elementary step CH$_{2}$CHCH* + O* → CH$_{2}$CCH* + OH* on Rh(100) by rev-vdW-DF2 (remark: this method missed its lab check) -> E$_{TS}$ − E$_{IS}$, with the reactants adsorbed separately as the initial state 1.21 eV
single Cl atom inserted into amorphous TiSi, in one cell, at the most stable site, with nearby atoms Ti 2.46, Ti 2.47, Ti 2.51, Ti 2.55, Ti 2.70, Ti 2.83 Å away, without zero-point energy by RPBE on rescaled r2SCAN geometries (remark: not checked against measurements; a site's energy may be too low, if the glass itself settled; a most stable site has a host atom moved to another place, and a lower one may have been missed; a learned potential made the glass) -> solution energy E$_{s}$ per dissolved atom at the energetically preferred site, from Cl$_{2}$ gas -0.05 eV
substitutional F atom in the top layer of Ru(10-11), fluorine relaxes away from the ideal site by rev-vdW-DF2 -> signed vertical distance of F above the clean slab's top atoms 1.42 Å, Δr(F) relative to the lattice site 2.31 Å, nearest-neighbor F–Ru distance 2.09 Å, Bader charge on F -0.62 e, maximum host-atom displacement Δr$_{max}$ 0.08 Å
amorphous InGaO_x (In/Ga = 2/1), O atom (bonded to 3 In and 1 Ga; 3.23 Å from the defect) at an O vacancy holding one H (charge +1; as H on metal; the missing O was bonded to 2 In and 2 Ga; nearest metals Ga at 1.8 Å, In at 2.2 Å, Ga at 2.3 Å, In at 2.4 Å and Ga at 3.4 Å) by DFT-r2SCAN (remark: such values missed their lab check; a learned potential made the glass; the structure isn't a minimum in HSE06) -> NQCC C_Q for ¹⁷O -2.89 MHz, quadrupole asymmetry parameter η 0.46
gas-phase dissociative electron attachment e⁻ + CoFCl(tmeda) → CoCl(tmeda) + F⁻, tmeda: tetramethylethylenediamine by B2GP-PLYP-D3(BJ)//ωB97X-D3(BJ) (remark: not checked against measurements) -> minimum energy thermochemically required for the reaction at 0 K 1.54 eV
W at the Cu/TiN coincidence phase boundary with (111) planes facing each other and N-terminated TiN, substituting for Cu 0.3 Å from the interface plane, one solute atom per 0.66 nm², matched at 4:3 surface cells, rotated by 30°, TiN strained by -2.4% and -2.4% by DFT-r2SCAN (remark: not checked against measurements; an idealized interface, with no sites tried inside the TiN; the two sides sheared, so it depends on the coverage) -> E$_{seg}$ vs. substitutional solute in bulk Cu (E$_{seg}$ < 0: segregation favored) -1.69 eV
gas-phase dissociative electron attachment e⁻ + SbMe2(OiPr) → SbMe2 + OiPr⁻ by CCSD(T)//ωB97X-D3(BJ) (remark: not checked against measurements) -> minimum energy thermochemically required for the reaction at 0 K 1.32 eV
amorphous GaZnO_x (Ga/Zn = 5/1), O atom (bonded to 1 Ga and 2 Zn; 2.28 Å from the defect) at interstitial H (charge -1; as a hydroxyl; nearest metals Ga at 2.4 Å, Ga at 2.5 Å, Ga at 2.5 Å, Ga at 2.7 Å and Ga at 2.9 Å) by LAK on r2SCAN geometries (remark: such values missed their lab check; a learned potential made the glass; metals trap two of the electrons; includes a lasting rearrangement of the glass) -> NQCC C_Q for ¹⁷O 3.81 MHz
dangling bond on a Ge atom bonded to three Ge, with added NH$_{2}$, near the interface of Al$_{2}$O$_{3}$ on Ge(001), 0.5 Å into the Ge from interface 2, the lower (001) face of Ge against Al2O3 by DFT-HSE06 (remark: one site in one model; shallow levels aren't counted; a lower structure may be missing; its depth differs with its charge) -> charge state stable for all Fermi levels in the Ge band gap 0.00 e
amorphous In-Ga oxide (In:Ga = 3:1), O atom (bonded to 2 In and 1 Ga; 2.24 Å from the defect) at an O vacancy holding one H (charge +1; as H on metal; the missing O was bonded to 3 In and 1 Ga; nearest metals In at 2.0 Å, In at 2.1 Å, Ga at 2.1 Å, In at 2.7 Å and Ga at 3.7 Å) by HSE06 on r2SCAN geometries (remark: such values missed their lab check; a learned potential made the glass) -> NQCC C_Q for ¹⁷O 6.66 MHz
rhombohedral LaAlO$_{3}$ (R$\bar{3}$c), $\mathrm{F_{O}}$ by DFT-r2SCAN -> Q$_{Bader}$(F), q = +1 -0.91 e
clean (111) surface of iridium, band of the antisymmetric B-F stretch of F bonded to B (one mode per cell) at the reacting site before the step F* + BF2* → BF3 (earlier: BF3 dissociates at its bond to F), 1.0 nm² cell by r2SCAN+rVV10 -> d$_{avg}$ of the bonds involved in the stretching mode 1.324 Å, Cartesian interatomic force constant along the bond 32.4 eV/Å²
single interstitial Ag atom in a-LaAlO$_{3}$, charge +1, mean over cells by DFT-r2SCAN (remark: a learned potential made the glass) -> Bader atomic charge of Ag at the TS of the hop 0.49 e, total spin moment at the transition state (TS) of the hop 0.0 μB, d$_{NN}$(Ag) at the migration transition state 2.14 Å, transition-state strain energy of the glass matrix for migration 1.79 eV
H-covered Si(111), reaction Ga(CH3)3(g) + H* → Ga(CH3)2* + CH4(g) (exchange with a surface group; the two bonds swap partners) at a surface Si atom, 1.15 nm² cell by transition-state theory on ωB97M-V//r2SCAN+rVV10 (remark: not checked against measurements) -> log10 of the rate coefficient in s⁻¹ for crossing the barrier out of the adsorbed state at 800 °C 4.9, log10 of the rate coefficient in s⁻¹ for crossing the barrier out of the adsorbed state at 1000 °C 6.0
alpha-Al2O3 (R-3c), Tc on Al's site, net spin 3 μB at charge +1 and 2 μB at charge 0 by HISS (remark: such values missed their lab check) -> emission FWHM at 0 K for electron capture in charge state +1 0.75 eV, emission FWHM at 0 K for hole capture in charge state 0 0.75 eV
step SiH$_{2}$Cl$_{2}$* → SiH$_{2}$Cl* + Cl* on Cp-precovered NiSi(111) (Ni/Si termination, 1.9 Cp nm⁻²), 1.54 nm² cell by rev-vdW-DF2 (remark: not checked against measurements; an adsorbed state may be short-lived) -> reaction energy E$_{rxn}$, non-interacting separate adsorbates -1.48 eV
cubic diamond (C), $\mathrm{S_{C}}$–$\mathrm{H_{i}}$ center, charge 0, Cs symmetry by DFT-r2SCAN -> length of the defect's H-S bond 1.276 Å, net integrated spin magnetization 1 μB
iPrOH adsorbed on Ge(100)-(2×1), with one OH and one H on each dimer, and every OH on the same side of the row, coverage 0.78 per nm², intact by ωB97M-V//r2SCAN+rVV10 (remark: not checked against measurements) -> adsorption energy (negative if bound) -0.82 eV
AlN, $\mathrm{Ca_{Al}}$–$\mathrm{O_{N}}$ center, charge +1, spin 1/2, about C1 symmetry, nucleus: Al with 4 N at 1.86 to 1.94 Å, 1.94 Å from the atom with the most spin by DD-PBE0 on HSE06 geometries (remark: the isotropic part lacks core polarization) -> ²⁷Al Fermi contact coupling A$_{iso}$ -21.7 MHz, ²⁷Al dipolar hyperfine coupling b (A$_{∥}$ = a$_{iso}$ + 2b) 1.04 MHz
rutile SnO2 (P42/mnm), Al on Sn's site next to Sb on Sn's site, charge +1, spin 1/2, about C1 symmetry, nucleus: Sn with 6 O at 2.03 to 2.22 Å, 2.22 Å from the atom with the most spin, the lower in isotropic coupling's size of 2 such by DFT-HSE06 (remark: the isotropic part lacks core polarization) -> a$_{iso}$(¹¹⁹Sn) 108 MHz, anisotropic ¹¹⁹Sn hyperfine coupling constant b (A∥ = a + 2b) 6.29 MHz
Ga$_{2}$O$_{3}$ in the amorphous state, O atom (bonded to 3 Ga; 3.38 Å from the defect) at an O vacancy holding one H (charge -1; as H on metal; the missing O was bonded to 3 Ga; nearest metals Ga at 1.7 Å, Ga at 1.7 Å, Ga at 2.0 Å, Ga at 3.3 Å and Ga at 3.3 Å) by DFT-r2SCAN (remark: not checked against measurements; a learned potential made the glass; metals trap two of the electrons; without the cell's charged background, about 0.2 eV higher per unit of positive charge; with the core hole its sign may differ) -> initial-state oxygen 1s core-electron binding energy minus its mean value in the film without defects -0.20 eV, initial-state contribution to the O 1s binding energy shift, referenced to the same atom with no defect present -0.35 eV
gaseous BH2(CO), name: carbonyldihydridoboron by binary-encounter-Bethe (BEB) theory on G0W0 levels//ωB97X-D3(BJ) (remark: not checked against measurements) -> total electron-impact ionization cross section at 70 eV 5.61 Å², total electron-impact ionization cross section at 100 eV 5.56 Å², total electron-impact ionization cross section at 200 eV 4.52 Å², total electron-impact ionization cross section at 500 eV 2.72 Å², total electron-impact ionization cross section at 1000 eV 1.66 Å²
H-terminated Si$_{0.5}$Ge$_{0.5}$(100)-(2×1) with one H per dimer atom, etch step (*GeH)(*Si)2Si(OH) + H2O(g) → (*GeH)(*Si)Si(OH)2 + *SiH (H2O breaking the Si-Si back bond), at the Si that starts bonded to O at 1.66, Si at 2.35, Si at 2.36 and Ge at 2.47 Å, whose 2.36 Å bond breaks, 1.22 nm² cell by transition-state theory on rev-vdW-DF2//r2SCAN+rVV10 (remark: r2SCAN+rVV10 missed its lab check on barriers; one random arrangement of the alloy) -> log10 of the rate of passage through the TS in s⁻¹ per free site from the gas-phase reactant at 1 Torr and 25 °C -15.8, log10 of the rate of passage through the TS in s⁻¹ per free site from the gas-phase reactant at 1 Torr and 250 °C -8.3, log10 of the rate of passage through the TS in s⁻¹ per free site from the gas-phase reactant at 1 Torr and 600 °C -4.1, common logarithm of the rate coefficient in s⁻¹ for crossing the barrier from the adsorbed state at 25 °C -13.2, common logarithm of the rate coefficient in s⁻¹ for crossing the barrier from the adsorbed state at 250 °C -2.8, common logarithm of the rate coefficient in s⁻¹ for crossing the barrier from the adsorbed state at 600 °C 2.8
surface-hydroxylated m-HfO$_{2}$($\bar{1}$11) (2.3 OH_t and 2.3 OH_br per nm²), surface Hf atom (bonded to 7 O; 1.6 Å below the adsorbate-free surface's top heavy atom) beside intact adsorbed GeCl4, coverage 0.76 per nm² by HSE06 ΔSCF on r2SCAN+rVV10 geometries (remark: its lab check passed, but had no case like this; at best metastable, as a reacted form is lower; less sure for a transition metal in a compound) -> XPS chemical shift of Hf 4f7/2 from the substrate component 0.26 eV
an extra Bi atom in amorphous Ni60Nb40, relaxed from the largest voids, mean over sites by PBEsol on r2SCAN geometries (remark: not checked against measurements; a learned potential made the glass; some hops end in hardly any well) -> solution energy at the easiest hop's saddle against bulk Bi 3.42 eV
H_i in a-In-Mg-O (In:Mg = 5:1), 145-atom sample no. 2 by HSE06 (relaxed in HSE06) (remark: a learned potential made the glass; the activation energy is too high, to judge by measurements on In-Ga-Zn oxides) -> E$_{m}$ (long-range, from the deepest site), q = +1 1.51 eV
gaseous CoCp(vtms)⁺, quartet, cation of: (cyclopentadienyl)(vinyltrimethylsilane)cobalt by r2SCAN-D4//ωB97X-D3(BJ) (remark: a ground state's spin is unsure) -> electronic energy of the S = 1/2 state relative to the S = 3/2 state -0.42 eV
amorphous GaZnO_x (Ga/Zn = 1/2), Ga atom (bonded to 4 O; 2.61 Å from the defect) at interstitial H (charge -1; as a hydroxyl; nearest metals Ga at 2.3 Å, Zn at 2.4 Å, Ga at 2.6 Å, Ga at 2.7 Å and Zn at 2.8 Å) by DFT-r2SCAN (remark: not checked against measurements; a learned potential made the glass; it may ionize in a larger cell; metals trap two of the electrons, and in HSE06 such forms are almost never as stable as charge +1; without the cell's charged background, about 0.2 eV higher per unit of positive charge; with the core hole its sign may differ) -> initial-state gallium 1s core-electron binding energy minus its mean value in the film without defects 0.40 eV, initial-state contribution to the Ga 1s binding energy shift, referenced to the same atom with no defect present 0.10 eV
clean GaN(10$\bar{1}$0), ordered monolayer of the carboxylic acid C19H38O2 (R-COOH → RCOO* + H*, R = octadecyl, H* on a surface anion) by optB88-vdW on rev-vdW-DF2 geometries (remark: this kind of calculation missed its lab check) -> surface coverage that minimizes the energy per molecule (out of 2.43, 3.04 and 4.06) 3.04 molecules/nm²
clean monoclinic ZrO$_{2}$($\bar{1}$11), ordered monolayer of the carboxylic acid C12H22O2 (R-COOH → RCOO* + H*, R = undec-10-enyl, H* on a surface anion), 2.25 molecules per nm², 1 per cell by BEEF-vdW on rev-vdW-DF2 geometries (remark: this kind of calculation missed its lab check; such changes were mostly too negative) -> work function change upon coating (vacuum level shift, no band bending) -1.06 eV
adsorbed Mn4 cluster on the basal plane of monolayer 1T-HfS$_{2}$, unreacted with the surface by rev-vdW-DF2 (remark: the same calculation in r2SCAN+rVV10 missed its lab check; its magnetic state differs between methods; the flat form isn't level) -> relative energy of the upright or heaped isomer with respect to the flat-lying isomer 0.13 eV
4H-SiC(11$\bar{2}$0) surface covered with H atoms, neutral Ga atom on Si's site, 1.07 nm² cell by r2SCAN+rVV10 -> mean length of the Ga atom's bonds to the host (in the top atomic layer) 2.05 Å, mean length of the Ga atom's bonds to the host (in the second atomic layer) 2.01 Å, mean length of the Ga atom's bonds to the host (in the third atomic layer) 2.00 Å, mean length of the Ga atom's bonds to the host (in the fourth atomic layer) 2.00 Å, mean length of the Ga atom's bonds to the host (in the fifth atomic layer) 2.00 Å, mean length of the Ga atom's bonds to the host (in the top atomic layer, without that site's H) 2.52 Å